Simulation summary

formula & system & functional & remark & Eb of the pristine domain wall (same wall area) [eV] \\
\hline
Si on the Al site at the 180° domain boundary on the (21-30) plane in wurtzite AlN & inversion domain boundary (IDB*) stepping via migration of its kinks, kink spacing 2½ cells, -2% biaxial strain normal to the polar axis, q = +1, 81 Å² of wall per defect & r2SCAN on r2SCAN+rVV10 geometries & not checked against measurements & 1.248 \\
substitutional La_Zr defect at the (010) 180° domain wall of Pca2_1 ZrO2 & no sign change of the tetragonal X2⁻ mode, polar layers in register, net charge -1, defect at fractional position (0, 0, 0) of the nonpolar parent, wall area 54 Å² per defect, wall migration by the shift-inside path (O stays in its cation tetrahedron) & LDA on r2SCAN+rVV10 geometries & not checked against measurements & 0.174 \\
V_O at the 180° (010) domain wall in orthorhombic Pca2_1 Hf0.5Zr0.5O2 & with the tetragonal pattern reversed and the polar layers in register, which is locally Pbca, cations ordered in planes that alternate along c, at +1% biaxial strain across the polar axis, charge +2, defect at (0.25, 0.75, 0.25) of the non-polar parent's cell, 3-fold O site, one defect per 53 Å² of wall, wall moving with oxygen crossing the cation plane & r2SCAN+rVV10 & not checked against measurements & 0.780 \\
tantalum substituting for titanium at the 180-degree domain wall on (100) in tetragonal PbTiO3 & a, b lattice-matched to SrTiO3, defect charge +1 e, position (0.5, 0.5, 0.5) in fractions of the non-polar parent unit cell, 1 defect/65 Å² of domain wall, wall constrained to stay flat while moving & HSE06 on r2SCAN+rVV10 geometries & not checked against measurements; may not be converged with the cell's length & 0.402 \\
paired Gd_Hf and V_O at the 180° DW on (010) in o-HfO2 (Pca2_1) & defect complex of charge +1 at (0, 0, 0) and (0.25, -0.25, -0.25) in the paraelectric parent cell, 3-coordinated O site, one per 53 Å² of wall, tetragonal pattern unreversed, polar layers unshifted, oxygen staying within its cation tetrahedron as the wall advances & r2SCAN+rVV10 & not checked against measurements & 0.264 \\
a vacancy of O at the 180° domain wall on (11-20) in R3c LiNbO3 & the Y wall, charge +2, defect at (0.25, 0.625, 0.875) of the non-polar parent's rhombohedral cell, one defect per 82 Å² of wall & HSE06 on r2SCAN+rVV10 geometries & not checked against measurements & 0.219 \\
N_O defect at the head-to-tail 90° (011) domain wall in Pca21 HfO2 & a twin that exchanges b and c, by the operation (a,c,b), charge -1, defect at (0.25, 0.75, 0.75) of the non-polar parent's cell, 3-fold O site, one defect per 74 Å² of wall, wall moving with oxygen staying in its cation tetrahedron & PBEsol on r2SCAN+rVV10 geometries & not checked against measurements & 0.079 \\
Ti on the Zn site at the 180° domain boundary on the (21-30) plane in wurtzite ZnO & IDB*-type boundary kinked every 2½ cells, advancing by displacement of its kinks, defect in the +2 charge state, 89 Å² of wall per defect & r2SCAN on r2SCAN+rVV10 geometries & not checked against measurements & 0.486 \\